crystal  symmetry  case  expt.  theory  remark  result
Lu$_3$SeS$_2$  P$\bar{3}$m1  -  -  PBEsol  -  E$_{form}$ -1.85 eV per atom
LaYSbC$_2$  I4mm  on the lattice of LaYSbO2  -  r2SCAN  -  DOS near E$_F$ (about ±0.2 eV) 0.895 states/eV per atom; polarization-averaged intraband plasma energy 3.989 eV; in-plane Drude plasma frequency 4.299 eV; intraband plasma frequency ω$_p$ (E ∥ c) 3.280 eV; ρ$_{0λ}$ averaged over transport directions 11.45 10⁻¹⁶ Ω m²; (ρλ)_ab 10.15 10⁻¹⁶ Ω m²
ordered Hf$_{0.8}$Zr$_{0.2}$  I4/m  -  -  r2SCAN  -  basal-plane ρ$_e$-ph at 300 K 43.92 micro-ohm cm; phonon-limited resistivity along the c axis at 300 K 56.09 micro-ohm cm; dimensionless electron–phonon coupling λ$_{el}$-ph 0.978; conduction-electron mean free path at 300 K 2.080 nm
C54-TiSi$_2$  -  -2.4% uniaxial strain along [100]  -  MACE-MPA-0 (machine-learned potential)  without LO-TO splitting  highest Γ-point phonon frequency 397 cm^-1
In$_3$SbP$_3$As  Amm2  -  -  HSE06  -  bulk modulus B 49 GPa
Cu$_2$CdSiSSe$_3$  Cm  +1.6% uniaxial strain along [100], other dimensions held  -  PBE0  -  lowest optical-branch frequency at the BZ center (negative for an imaginary mode) 52.36 cm^-1
8H-SiC  P63mc  +1% biaxial strain in the (0001) plane, other dimensions held  -  r2SCAN  -  nearest-neighbor distance averaged over all atoms 1.893 angstrom; minimum first-shell distance around Si 1.891 angstrom; longest Si bond length in the first coordination shell 1.902 angstrom
calcium copper arsenide CaCu$_2$As$_2$  P$\bar{3}$m1  -  -  LDA  -  mean atomic volume 18.2 Å3/atom
manganese boride MnB$_2$  Cmmm  -  MnB2 (P6/mmm): saturation moment per atom = 0.19 μB (per Mn atom, corrected for Mn3B4 impurity)  r²SCAN+rVV10  not the ground state  total magnetic moment per atom 0.89 μ_B/atom
Cs$_3$La$_3$Te$_5$S  Cm  -  -  r2SCAN  -  crystal density 4.869 g/cm3; nearest-neighbor distance averaged over all atoms 3.267 angstrom; unit cell dimension a 8.106 angstrom; length of lattice vector b 14.02 angstrom; unit cell dimension c 9.317 angstrom; β (conventional cell) 106.9 degrees
Ni$_4$MnCu$_3$ intermetallic  Fmm2  -  -  LDA  -  total magnetic moment per atom 0.60 μ_B/atom
K$_5$AuO$_2$Se  P4/mmm  on the lattice of K5AuO2Te  -  r2SCAN  -  calculated electronic band gap 1.70 eV